We ran DFT (r2SCAN) on La₈CoRuPt₂ (P2/m) and found that its stiffness coefficient c46 is 6.4 GPa.
When CsCd(SCN)₃ (P2₁/c) is calculated with DFT (r2SCAN), the stiffness coefficient c11 is 36.3 GPa, the stiffness coefficient c12 is 10.8 GPa, the stiffness coefficient c13 is 4.1 GPa, the stiffness coefficient c22 is 19.0 GPa, the stiffness coefficient c23 is 6.9 GPa and the stiffness coefficient c33 is 15.8 GPa.